DFT results

Task: estimate the r2SCAN molecular dynamics result for one impact of a neutral 5 eV F atom on clean Si(100) surface with the p(2×2) buckled-dimer reconstruction (perpendicular incidence, nominal impact point 0.1 Å from the topmost Si, incidence axis 0.10 Å from Si in the top layer and 1.82 Å from Si 1.4 Å below that layer, Ts = 0 K, depth zero at the host's topmost atom and increasing into the bulk) (remark: the total energy wasn't well conserved; one trajectory, not a mean).
Answer: gain in potential energy (at 1.2 fs) -0.95 eV, gain in potential energy (at 9.1 fs) -1.68 eV, gain in potential energy (at 16.4 fs) -3.69 eV, gain in potential energy (at 22.9 fs) -3.35 eV, gain in potential energy (at 26.1 fs) 1.47 eV and gain in potential energy (at 51.6 fs) -0.36 eV

Task: estimate the r2SCAN molecular dynamics result for the recoil ejection of Mo from the surface of monolayer of MoS2 with S replaced by O at 2.9 per nm² (θ = 0° kick along the outward normal to Mo, 19.8 eV, anchored by 4 Mo-S and 2 Mo-O bonds, 1.66 Å below the highest atom, 1.40 nm² cell, 0 K, single trajectory).
Answer: gain in potential energy (at 81.66 fs) 14.11 eV, gain in potential energy (at 105.66 fs) 14.23 eV, gain in potential energy (at 133.37 fs) 15.20 eV, gain in potential energy (at 165.19 fs) 16.22 eV and gain in potential energy (at 204.19 fs) 15.63 eV